Computed values

## BaRh2GaAs [No. 107]
optB88-vdW results
density of states within about 0.4 eV of the Fermi energy: 0.355 states/eV per atom

## Sr3MgAl8 [No. 160], neutral magnesium vacancy, 48 atoms per supercell
DFT (LDA) results
density of states within about 0.4 eV of the Fermi energy: 0.546 states/eV per atom

## LaYS2 [No. 166]
r²SCAN+SOC results
density of states within about 0.4 eV of the Fermi energy: 0.474 states/eV per atom

## Ni5AuAgIn5 [No. 8], platinum dopant on a nickel site (site 1 of 3), substituted fraction x = 1/15
DFT-HSE06 results
density of states within about 0.4 eV of the Fermi energy: 0.328 states/eV per atom

## Ti3ZnN [Cmcm], P substituting for N, 1 in 6
DFT (LDA) results
density of states within about 0.4 eV of the Fermi energy: 0.738 states/eV per atom

## Zr4CuP [No. 124], sulfur dopant on a phosphorus site, substituted fraction x = 1/4
DFT-PBEsol results
density of states within about 0.4 eV of the Fermi energy: 0.875 states/eV per atom

## Ca2IrNi4Sb3 [No. 21]
rev-vdW-DF2 results
density of states within about 0.4 eV of the Fermi energy: 0.848 states/eV per atom

## YZr3Al8 [P3m1], Na substituting for Zr (next to 12 Al, 3 Y and 1 Zr), 1 in 9
OFR2 results
density of states within about 0.4 eV of the Fermi energy: 0.369 states/eV per atom

## MnAu5Al [No. 123]
rMS-RPBEl results
density of states within about 0.4 eV of the Fermi energy: 0.319 states/eV per atom
max. atomic spin moment m_s: 4.310 Bohr magnetons

## NbRu2Al [Fm-3m], Ca substituting for Nb, 1 in 8
OFR2 results
density of states within about 0.4 eV of the Fermi energy: 0.495 states/eV per atom

## RuB2 [No. 59]
DFT-HSE06 results
remark: doubtful: the average over energy may be far from the value at the Fermi level itself, and can even change the other way
density of states within about 0.4 eV of the Fermi energy: 0.137 states/eV per atom

## Mg2Pd5Ag5 [C2/m]
vdW-DF-C09 results
density of states within about 0.4 eV of the Fermi energy: 0.336 states/eV per atom

## Co6Pd2FeNi [No. 38]
DFT-HSE06 results
density of states within about 0.4 eV of the Fermi energy: 0.339 states/eV per atom
spin polarization near E_F: -37.60 %
max. atomic spin moment m_s: 3.388 Bohr magnetons

## Ti3Se4 [No. 176], nitrogen dopant on a selenium site (6-fold site), 12.5% N substitution
GFN1-xTB (tight binding) results
remark: doubtful: it relaxed to a cell whose proportions differ from the given one's by over 8%
density of states within about 0.4 eV of the Fermi energy: 2.490 states/eV per atom

## CaFeCoC2 [No. 119], strontium dopant on a calcium site, substituted fraction x = 1/5
DFT-HSE06 results
density of states within about 0.4 eV of the Fermi energy: 0.214 states/eV per atom

## Pd4Ag3Cu [C2/m], Hg substituting for Ag (next to 4 Ag and 8 Pd), 1 in 12
DFT-HSE06 results
density of states within about 0.4 eV of the Fermi energy: 0.322 states/eV per atom

## Hf2WAl2Ga [C2/m]
DFT-PBEsol results
density of states within about 0.4 eV of the Fermi energy: 0.602 states/eV per atom
Voigt–Reuss–Hill shear modulus: 96.30 GPa
modulus of elasticity (Hill average): 239.0 GPa
highest zone-center phonon frequency of the computed cell: 463.2 cm-1
E_mix (ref. Hf2WAl3 and Hf2WGa3, both R-3m): -10.18 meV atom⁻¹
polycrystalline Poisson's ratio ν (Hill average): 0.241

## NbPd2Al3 [No. 123]
DFT (LDA) results
density of states within about 0.4 eV of the Fermi energy: 0.375 states/eV per atom

## Ti2WRu [No. 123], neutral tungsten vacancy, 32 atoms per supercell
DFT-r2SCAN results
density of states within about 0.4 eV of the Fermi energy: 0.871 states/eV per atom

## Rh2AgSe4 [I41/amd], Cl substituting for Se, 1 in 16
TM results
density of states within about 0.4 eV of the Fermi energy: 0.457 states/eV per atom

## VHfTaC3 [P3m1]
DFT-HSE06 results
density of states within about 0.4 eV of the Fermi energy: 0.272 states/eV per atom

## Ba2AgO3 [No. 71]
r²SCAN+SOC results
density of states within about 0.4 eV of the Fermi energy: 0.115 states/eV per atom

## ordered Mg0.625Zn0.375 [No. 193], neutral hydrogen interstitial defect, 32 atoms per supercell
DFT-HSE06 results
density of states within about 0.4 eV of the Fermi energy: 0.281 states/eV per atom

## ZrTi4VN6 [No. 1], neutral titanium vacancy (site 4 of 4), 36 atoms per supercell
vdW-DF-cx results
density of states within about 0.4 eV of the Fermi energy: 0.348 states/eV per atom

## PdCo2RhO6 [No. 146]
vdW-DF2 results
density of states within about 0.4 eV of the Fermi energy: 0.467 states/eV per atom
spin polarization near E_F: 33.37 %
max. atomic spin moment m_s: 0.367 Bohr magnetons

## SnSbTe3 [No. 2], neutral tellurium-on-tin antisite, 30 atoms per supercell
DFT (LDA) results
density of states within about 0.4 eV of the Fermi energy: 0.395 states/eV per atom

## MnCo7 [No. 225], neutral cobalt vacancy (next to 10 Co and 2 Mn), 32 atoms per supercell
DFT-PBEsol results
density of states within about 0.4 eV of the Fermi energy: 1.439 states/eV per atom
spin polarization near E_F: -17.70 %
M_tot per cell: 47.86 Bohr magnetons
max. atomic spin moment m_s: 2.127 Bohr magnetons

## LaCr2Si2C [No. 123], antimony dopant on a chromium site, substituted fraction x = 1/8
rVV10 results
density of states within about 0.4 eV of the Fermi energy: 0.630 states/eV per atom
spin polarization near E_F: 4.50 %
M_tot per cell: 3.702 Bohr magnetons
max. atomic spin moment m_s: 0.847 Bohr magnetons

## Co5Ni2Al7 [No. 2], neutral aluminum-on-cobalt antisite (site 1 of 3), 28 atoms per supercell
HSEsol results
density of states within about 0.4 eV of the Fermi energy: 0.212 states/eV per atom
spin polarization near E_F: 9.07 %
M_tot per cell: 8.704 Bohr magnetons
max. atomic spin moment m_s: 1.248 Bohr magnetons

## Y2IrGa [P4/mmm], neutral Y vacancy, 32-atom cell
DFT-PBEsol results
density of states within about 0.4 eV of the Fermi energy: 0.580 states/eV per atom

## Be12Nb [No. 139], neutral niobium vacancy, 52 atoms per supercell
DFT-HSE06 results
density of states within about 0.4 eV of the Fermi energy: 0.150 states/eV per atom

## CaRh4P3 [No. 123]
DFT-HSE06 results
density of states within about 0.4 eV of the Fermi energy: 0.266 states/eV per atom